Computed values

compound & system & method & remark & Ru 3d5/2 core-level binding energy relative to EF (calibrated against one experimental peak) [eV] & Ru 3d5/2 chemical shift referenced to the substrate's own Ru 3d5/2 line [eV] & initial-state contribution to the substrate-referenced ruthenium 3d5/2 binding-energy shift [eV] & relaxation contribution to the Ru 3d5/2 chemical shift with respect to the substrate peak [eV] \\
\hline
bare Ru(0001) surface & surface Ru atom (bonded to H and 9 Ru; level with the adsorbate-free surface's top heavy atom; one of 2 alike) beside reacted SiH2(NEt2)2 (split into C8H20N2Si (on Ru) and 2 × H (on Ru)), at a coverage of 0.63/nm² & r2SCAN ΔSCF on r2SCAN+rVV10 geometries & its lab check passed, but had no case like this; other products may be lower & 279.62 & -0.37 & -0.28 & -0.09 \\